Computed values

a-InGaZnO4 at a low density of 5.24 g/cm³, O atom (bonded to 2 In and 2 Ga; 3.38 Å from the defect) at interstitial H (charge -1; as a hydroxyl; nearest metals Zn at 2.7 Å, In at 2.7 Å, Ga at 3.0 Å, Ga at 3.1 Å and In at 3.2 Å) | LAK on r2SCAN geometries (remark: such values missed their lab check; a learned potential made the glass; metals trap two of the electrons, and in HSE06 such forms are almost never as stable as charge +1; includes a lasting rearrangement of the glass) | nuclear quadrupole coupling constant C_Q of ¹⁷O: 3.09 MHz